{"formula": "ZrVS2Se2", "sg": "P-3m1", "case": "+2% biaxial strain parallel to (0001), zero out-of-plane strain", "xc": "rev-vdW-DF2", "avg. NN distance r_NN [angstrom]": 2.550, "minimum first-shell distance around Zr [angstrom]": 2.558, "longest Zr bond length in the first coordination shell [angstrom]": 2.558}
{"formula": "Zr4In2AlGa", "sg": "Cmmm", "case": "+2% biaxial strain parallel to (001), zero out-of-plane strain", "xc": "r2SCAN meta-GGA", "avg. NN distance r_NN [angstrom]": 3.080, "minimum first-shell distance around Zr [angstrom]": 3.077, "longest Zr bond length in the first coordination shell [angstrom]": 3.147}
{"formula": "C10H10Cl2ZnN6O2", "sg": "P-1", "case": "in the unit cell of C10H10Cl2HgN6O2", "xc": "HSE06+D3", "avg. NN distance r_NN [angstrom]": 1.266, "mean bond length between the Zn site and its 6 nearest neighbours [angstrom]": 2.442}
{"formula": "InGaZnO4", "sg": "R3m", "case": "[11-20], [1-100] shear strain component = +4.5%", "xc": "HSE06 hybrid DFT", "avg. NN distance r_NN [angstrom]": 1.981, "minimum first-shell distance around Zn [angstrom]": 1.984, "longest Zn bond length in the first coordination shell [angstrom]": 2.002}
{"formula": "MnAu2", "sg": "C2/m", "case": "in the unit cell of MnPd2", "xc": "r2SCAN meta-GGA", "avg. NN distance r_NN [angstrom]": 2.693, "mean bond length between the Au site and its 12 nearest neighbours [angstrom]": 2.770}
{"formula": "Ag12CuIn3", "sg": "P4/mmm", "case": "uniaxial ε_[110] = +2.4%, ε_⊥ = 0", "xc": "r2SCAN meta-GGA", "avg. NN distance r_NN [angstrom]": 2.891, "minimum first-shell distance around Cu [angstrom]": 2.816, "longest Cu bond length in the first coordination shell [angstrom]": 3.006}
{"formula": "CoSnO3", "sg": "R-3", "case": "uniaxial ε_[0001] = -3%, ε_⊥ = 0", "xc": "HSE06 hybrid DFT", "avg. NN distance r_NN [angstrom]": 2.023, "minimum first-shell distance around Co [angstrom]": 2.040, "longest Co bond length in the first coordination shell [angstrom]": 2.209}
{"formula": "Sr4In3Al", "sg": "Pmm2", "case": "+1.2% shear strain between [100] and [001]", "xc": "r2SCAN meta-GGA", "avg. NN distance r_NN [angstrom]": 3.228, "minimum first-shell distance around Al [angstrom]": 2.965, "longest Al bond length in the first coordination shell [angstrom]": 2.965}
{"formula": "Hf3Sn2O10", "sg": "R-3m", "case": "in the unit cell of Hf3Ti2O10", "xc": "r2SCAN meta-GGA", "avg. NN distance r_NN [angstrom]": 2.128, "mean bond length between the Sn site and its 8 nearest neighbours [angstrom]": 2.143}
{"formula": "Hf2TiPd4P4", "sg": "Pm", "case": "uniaxial ε_[001] = -2.25%, ε_⊥ = 0", "xc": "r2SCAN meta-GGA", "avg. NN distance r_NN [angstrom]": 2.418, "minimum first-shell distance around Ti [angstrom]": 2.423, "longest Ti bond length in the first coordination shell [angstrom]": 3.007}
{"formula": "SnS2", "case": "sheet", "xc": "DFT (PBEsol)", "avg. NN distance r_NN [angstrom]": 2.568, "out-of-plane distance between the outermost atoms [angstrom]": 2.949, "unit cell dimension a [angstrom]": 3.641, "mean bond length between the Sn site and its 6 nearest neighbours [angstrom]": 2.568}
{"formula": "CuAg6Bi2", "sg": "P-62m", "case": "in the unit cell of CuAg6Sb2", "xc": "r2SCAN meta-GGA", "avg. NN distance r_NN [angstrom]": 2.654, "mean bond length between the Bi site and its 9 nearest neighbours [angstrom]": 2.961}
{"formula": "AlBiS", "sg": "Cmc21", "case": "-3% biaxial strain parallel to (001), zero out-of-plane strain", "xc": "r2SCAN meta-GGA", "avg. NN distance r_NN [angstrom]": 2.408, "minimum first-shell distance around Al [angstrom]": 2.252, "longest Al bond length in the first coordination shell [angstrom]": 2.345}
{"formula": "Ag3Cd2AsO6", "sg": "C2/m", "case": "[010], [100] shear strain component = +1.2%", "xc": "HSE06 hybrid DFT", "avg. NN distance r_NN [angstrom]": 1.984, "minimum first-shell distance around Cd [angstrom]": 2.292, "longest Cd bond length in the first coordination shell [angstrom]": 2.314}
{"formula": "Sc2Pd2Pb", "sg": "P4/mbm", "case": "+3% biaxial strain parallel to (110), zero out-of-plane strain", "xc": "r2SCAN meta-GGA", "avg. NN distance r_NN [angstrom]": 2.864, "minimum first-shell distance around Pb [angstrom]": 3.036, "longest Pb bond length in the first coordination shell [angstrom]": 3.420}
{"formula": "Ta2NbWSe8", "sg": "Pmm2", "case": "+4.5% biaxial strain parallel to (010), zero out-of-plane strain", "xc": "r2SCAN+rVV10", "avg. NN distance r_NN [angstrom]": 2.606, "minimum first-shell distance around Ta [angstrom]": 2.596, "longest Ta bond length in the first coordination shell [angstrom]": 2.653}
{"formula": "Ti4ZrSe10", "sg": "P-3m1", "case": "+0.75% shear strain between [1-100] and [11-20]", "xc": "r2SCAN+D3(BJ)", "avg. NN distance r_NN [angstrom]": 2.575, "minimum first-shell distance around Ti [angstrom]": 2.555, "longest Ti bond length in the first coordination shell [angstrom]": 2.562}
{"formula": "Ni3Ir2Co5", "sg": "P3m1", "case": "in the unit cell of Ru3Ir2Co5", "xc": "DFT (PBEsol)", "avg. NN distance r_NN [angstrom]": 2.509, "mean bond length between the Ni site and its 12 nearest neighbours [angstrom]": 2.589}
{"formula": "Fe3Ir2Pt4Ni3", "sg": "P2/m", "case": "in the unit cell of Fe3Co2Pt4Ni3", "xc": "DFT (PBEsol)", "avg. NN distance r_NN [angstrom]": 2.565, "mean bond length between the Ir site and its 12 nearest neighbours [angstrom]": 2.592}
{"formula": "PtNi3Si4", "sg": "Cmc21", "case": "[100], [010] shear strain component = +0.75%", "xc": "r2SCAN meta-GGA", "avg. NN distance r_NN [angstrom]": 2.301, "minimum first-shell distance around Pt [angstrom]": 2.372, "longest Pt bond length in the first coordination shell [angstrom]": 2.795}
{"formula": "CoCu3", "sg": "Cmmm", "case": "on the lattice of CoPt3", "xc": "DFT (PBEsol)", "avg. NN distance r_NN [angstrom]": 2.702, "mean bond length between the Cu site and its 12 nearest neighbours [angstrom]": 2.712}
{"formula": "Ti2Si5C7", "sg": "R3m", "case": "-2.25% biaxial strain parallel to (0001), zero out-of-plane strain", "xc": "r2SCAN meta-GGA", "avg. NN distance r_NN [angstrom]": 1.881, "minimum first-shell distance around Ti [angstrom]": 1.951, "longest Ti bond length in the first coordination shell [angstrom]": 2.068}
{"formula": "W4CoGaS8", "sg": "F-43m", "case": "in the unit cell of Cr4CoGaS8", "xc": "DFT (PBEsol)", "avg. NN distance r_NN [angstrom]": 2.194, "mean bond length between the W site and its 6 nearest neighbours [angstrom]": 2.435}
{"formula": "LaMnIn5", "sg": "P4/mmm", "case": "+1% biaxial strain in the (100) plane, other dimensions held", "xc": "DFT (PBEsol)", "avg. NN distance r_NN [angstrom]": 2.928, "minimum first-shell distance around Mn [angstrom]": 2.766, "longest Mn bond length in the first coordination shell [angstrom]": 2.784}
{"formula": "CaCo5", "sg": "P6/mmm", "case": "+2.4% shear strain between [11-20] and [1-100]", "xc": "DFT (PBEsol)", "avg. NN distance r_NN [angstrom]": 2.458, "minimum first-shell distance around Ca [angstrom]": 2.796, "longest Ca bond length in the first coordination shell [angstrom]": 3.133}
{"formula": "C4H4O2", "sg": "P21", "case": "+3% biaxial strain in the (001) plane, other dimensions held", "xc": "HSE06+D3", "avg. NN distance r_NN [angstrom]": 1.124, "minimum first-shell distance around C [angstrom]": 1.091, "longest C bond length in the first coordination shell [angstrom]": 1.431}
{"formula": "WSe2F2", "sg": "Cmcm", "xc": "r2SCAN+rVV10", "remark": "doubtful: two programs disagree under rev-vdW-DF2", "avg. NN distance r_NN [angstrom]": 2.019, "unit cell dimension a [angstrom]": 7.125, "b-axis lattice constant [angstrom]": 8.167}
{"formula": "Fe2BC3", "sg": "Fmm2", "case": "on the lattice of Ru2BC3", "xc": "DFT (PBEsol)", "avg. NN distance r_NN [angstrom]": 1.756, "mean bond length between the Fe site and its 4 nearest neighbours [angstrom]": 2.267}
{"formula": "Ti4MoGeSi2", "sg": "Imm2", "case": "+2.4% biaxial strain parallel to (001), zero out-of-plane strain", "xc": "r2SCAN meta-GGA", "avg. NN distance r_NN [angstrom]": 2.679, "minimum first-shell distance around Si [angstrom]": 2.674, "longest Si bond length in the first coordination shell [angstrom]": 2.950}
{"formula": "PdHgIn4", "sg": "P4/mmm", "case": "in the unit cell of PdZnIn4", "xc": "DFT (PBEsol)", "avg. NN distance r_NN [angstrom]": 2.738, "mean bond length between the Hg site and its 8 nearest neighbours [angstrom]": 2.842}
{"formula": "Ni5Al6", "sg": "Immm", "case": "+2% biaxial strain parallel to (001), zero out-of-plane strain", "xc": "r2SCAN meta-GGA", "avg. NN distance r_NN [angstrom]": 2.472, "minimum first-shell distance around Ni [angstrom]": 2.453, "longest Ni bond length in the first coordination shell [angstrom]": 2.939}
{"formula": "CrRh5", "sg": "P4/mmm", "case": "uniaxial ε_[100] = +2.4%, ε_⊥ = 0", "xc": "r2SCAN meta-GGA", "avg. NN distance r_NN [angstrom]": 2.624, "minimum first-shell distance around Cr [angstrom]": 2.579, "longest Cr bond length in the first coordination shell [angstrom]": 2.733}